Computed values

1. ruthenium aluminide (RuAl) in Pm3̄m, #221, freestanding 1.33-nm-diameter nanowire oriented along the [111] direction, 54 atoms per unit cell, composition Al₂₇Ru₂₇, T = 300 K, transport along the wire axis, projected onto atomic spheres: r2SCAN meta-GGA (remark: magnetic here, unlike the bulk, perhaps spuriously; functionals differ widely on its moments; the k-mesh may miscount a channel) relative contribution of under-coordinated atoms to the ballistic conductance 64.0 %
2. CoSi in P213, free-standing 1.24 nm thick (110) film, 24 atomic layers, both faces Si-terminated and cut 0.58 Å above the next Co/Si layer, 300 K, current along [001], by projection on atomic spheres: r2SCAN meta-GGA (remark: magnetic here, unlike the bulk, perhaps spuriously; functionals differ widely on its moments) relative contribution of atomic layer 7 from the top (silicon) to the ballistic conductance 0.3 %, relative contribution of atomic layer 8 from the top (cobalt and silicon) to the ballistic conductance 6.9 %, relative contribution of atomic layer 9 from the top (cobalt) to the ballistic conductance 7.6 %, relative contribution of atomic layer 10 from the top (cobalt) to the ballistic conductance 7.9 %, relative contribution of atomic layer 11 from the top (cobalt and silicon) to the ballistic conductance 7.9 %, relative contribution of atomic layer 12 from the top (silicon) to the ballistic conductance 0.4 %
3. nickel monoaluminide (NiAl) in Pm3̄m, #221, freestanding (110) thin film (t = 3.04 nm), 15 atomic layers thick, top surface covered by an ordered hydrogen overlayer at 8.6 atoms nm⁻², T = 300 K, current ∥ [001], from atomic-sphere projections: r2SCAN meta-GGA relative contribution of atomic layer 6 from the top (aluminum and nickel) to the ballistic conductance 6.7 %, relative contribution of atomic layer 7 from the top (aluminum and nickel) to the ballistic conductance 6.6 %, relative contribution of atomic layer 8 from the top (aluminum and nickel) to the ballistic conductance 6.7 %, relative contribution of atomic layer 9 from the top (aluminum and nickel) to the ballistic conductance 6.8 %, relative contribution of atomic layer 10 from the top (aluminum and nickel) to the ballistic conductance 6.7 %, relative contribution of atomic layer 11 from the top (aluminum and nickel) to the ballistic conductance 6.3 %
4. cobalt disilicide (CoSi₂) in Fm3̄m, #225, freestanding (111) thin film (t = 1.84 nm), conduction along [101̄] at 300 K, partitioned by atomic-sphere projection weights, slab of 18 atomic layers cleaved to leave Si 0.77 Å above the underlying Co plane on each face, ordered array of 8.2 F adatoms per nm² on the upper face: r2SCAN meta-GGA (remark: partly reconstructed from the ideal cut) relative contribution of atomic layer 6 from the top (silicon) to the ballistic conductance 1.4 %, relative contribution of atomic layer 7 from the top (silicon) to the ballistic conductance 1.4 %, relative contribution of atomic layer 8 from the top (cobalt) to the ballistic conductance 11.2 %, relative contribution of atomic layer 9 from the top (silicon) to the ballistic conductance 1.7 %, relative contribution of atomic layer 10 from the top (silicon) to the ballistic conductance 1.5 %, relative contribution of atomic layer 11 from the top (cobalt) to the ballistic conductance 13.7 %
5. copper dialuminide (CuAl₂) in I4/mcm, #140, freestanding (110) thin film (t = 0.71 nm), atomic layers: 7, termination: Al on Cu (both surfaces), as-cut outer layer spacing: 0.77 Å, temperature: 300 K, current direction: [001], projection: atomic spheres: r2SCAN meta-GGA relative contribution of atomic layer 1 from the top (aluminum) to the ballistic conductance 6.3 %, relative contribution of atomic layer 2 from the top (copper) to the ballistic conductance 31.1 %, relative contribution of atomic layer 3 from the top (aluminum) to the ballistic conductance 6.8 %, relative contribution of atomic layer 4 from the top (aluminum) to the ballistic conductance 11.5 %
6. molybdenum (Mo) in Im3̄m, #229, freestanding (100) thin film (t = 0.47 nm), thickness 3 ML, temperature 300 K, current direction [001], resolved by atomic-sphere weights: r2SCAN meta-GGA (remark: magnetic here, unlike the bulk, perhaps spuriously) proportion of the total ballistic conductance G_bal in atomic plane 1, counting from the top 40.8 %, proportion of the total ballistic conductance G_bal in atomic plane 2, counting from the top 18.5 %
7. NiSi in Pnma, free-standing 3.07 nm thick (100) film, 48 atomic layers, both faces Si-terminated and cut 0.87 Å above the next Ni layer, 300 K, current along [010], by projection on atomic spheres: r2SCAN meta-GGA relative contribution of atomic layer 7 from the top (nickel) to the ballistic conductance 3.6 %, relative contribution of atomic layer 8 from the top (silicon) to the ballistic conductance 0.7 %, relative contribution of atomic layer 9 from the top (silicon) to the ballistic conductance 0.8 %, relative contribution of atomic layer 10 from the top (nickel) to the ballistic conductance 3.1 %, relative contribution of atomic layer 11 from the top (nickel) to the ballistic conductance 3.0 %, relative contribution of atomic layer 12 from the top (silicon) to the ballistic conductance 0.7 %
8. Ir in Fm-3m, free-standing 1.78 nm thick (111) film, 8 atomic layers, 300 K, current along [10-1], by projection on atomic spheres: r2SCAN meta-GGA proportion of the total ballistic conductance G_bal in atomic plane 1, counting from the top 14.8 %, proportion of the total ballistic conductance G_bal in atomic plane 2, counting from the top 12.8 %, proportion of the total ballistic conductance G_bal in atomic plane 3, counting from the top 11.3 %, proportion of the total ballistic conductance G_bal in atomic plane 4, counting from the top 11.1 %
9. scandium trialuminide (Al₃Sc) in Pm3̄m, #221, freestanding (111) thin film (t = 3.07 nm), 13 atomic layers thick, top surface covered by an ordered nitrogen overlayer at 3.5 atoms nm⁻², T = 300 K, current ∥ [101̄], from atomic-sphere projections: r2SCAN meta-GGA relative contribution of atomic layer 6 from the top (aluminum and scandium) to the ballistic conductance 8.4 %, relative contribution of atomic layer 7 from the top (aluminum and scandium) to the ballistic conductance 8.0 %, relative contribution of atomic layer 8 from the top (aluminum and scandium) to the ballistic conductance 8.1 %, relative contribution of atomic layer 9 from the top (aluminum and scandium) to the ballistic conductance 7.9 %, relative contribution of atomic layer 10 from the top (aluminum and scandium) to the ballistic conductance 6.7 %, relative contribution of atomic layer 11 from the top (aluminum and scandium) to the ballistic conductance 6.5 %
10. platinum (Pt) in Fm3̄m, #225, freestanding (111) thin film (t = 0.9 nm), thickness 4 ML, temperature 300 K, current direction [101̄], resolved by atomic-sphere weights: DFT (PBEsol) proportion of the total ballistic conductance G_bal in atomic plane 1, counting from the top 23.7 %, proportion of the total ballistic conductance G_bal in atomic plane 2, counting from the top 26.3 %
11. cobalt aluminide (CoAl) in Pm3̄m, #221, freestanding (100) thin film (t = 1.27 nm), 9 atomic layers, Al-terminated on both sides, T = 300 K, transport along [010], projected onto atomic spheres: DFT (PBEsol) relative contribution of atomic layer 1 from the top (aluminum) to the ballistic conductance 3.0 %, relative contribution of atomic layer 2 from the top (cobalt) to the ballistic conductance 27.0 %, relative contribution of atomic layer 3 from the top (aluminum) to the ballistic conductance 1.1 %, relative contribution of atomic layer 4 from the top (cobalt) to the ballistic conductance 18.5 %, relative contribution of atomic layer 5 from the top (aluminum) to the ballistic conductance 0.8 %
12. Au in Fm-3m, free-standing 3.06 nm thick (110) film, 21 atomic layers, 300 K, current along [1-10], by projection on atomic spheres: r2SCAN meta-GGA proportion of the total ballistic conductance G_bal in atomic plane 7, counting from the top 4.8 %, proportion of the total ballistic conductance G_bal in atomic plane 8, counting from the top 4.8 %, proportion of the total ballistic conductance G_bal in atomic plane 9, counting from the top 4.8 %, proportion of the total ballistic conductance G_bal in atomic plane 10, counting from the top 4.8 %, proportion of the total ballistic conductance G_bal in atomic plane 11, counting from the top 4.8 %
13. titanium disilicide (TiSi₂) in Fddd, #70, freestanding (001) thin film (t = 1.7 nm), lattice parameters a < b < c, film of 8 atomic layers with ordered hydrogen adsorption on the top side (5.1 atoms nm⁻²), conduction along [11̄0] at 300 K, resolved by projection onto atom-centered spheres: r2SCAN meta-GGA relative contribution of atomic layer 6 from the top (titanium and silicon) to the ballistic conductance 11.6 %, relative contribution of atomic layer 7 from the top (titanium and silicon) to the ballistic conductance 10.9 %, relative contribution of atomic layer 8 from the top (titanium and silicon) to the ballistic conductance 19.3 %
14. ruthenium (Ru) in P6₃/mmc, #194, freestanding 1.51-nm-diameter nanowire oriented along the [21̄1̄0] direction, periodic cell of 36 atoms, current parallel to the wire at 300 K, weighted by atomic-sphere projections: r2SCAN meta-GGA (remark: magnetic here, unlike the bulk, perhaps spuriously; functionals differ widely on its moments; its moments gain little, and may vanish with more k-points; the k-mesh may miscount a channel) relative contribution of under-coordinated atoms to the ballistic conductance 59.0 %
15. molybdenum disilicide (MoSi₂) in I4/mmm, #139, freestanding (110) thin film (t = 0.91 nm), thickness 4 ML, temperature 300 K, current direction [11̄1̄], resolved by atomic-sphere weights: r2SCAN meta-GGA relative contribution of atomic layer 1 from the top (molybdenum and silicon) to the ballistic conductance 44.7 %, relative contribution of atomic layer 2 from the top (molybdenum and silicon) to the ballistic conductance 5.3 %
16. aluminum (Al) in Fm3̄m, #225, freestanding (111) thin film (t = 2.99 nm), thickness 13 ML, temperature 300 K, current direction [101̄], resolved by atomic-sphere weights: r2SCAN meta-GGA proportion of the total ballistic conductance G_bal in atomic plane 1, counting from the top 9.1 %, proportion of the total ballistic conductance G_bal in atomic plane 2, counting from the top 8.2 %, proportion of the total ballistic conductance G_bal in atomic plane 3, counting from the top 7.5 %, proportion of the total ballistic conductance G_bal in atomic plane 4, counting from the top 7.5 %, proportion of the total ballistic conductance G_bal in atomic plane 5, counting from the top 7.1 %, proportion of the total ballistic conductance G_bal in atomic plane 6, counting from the top 7.2 %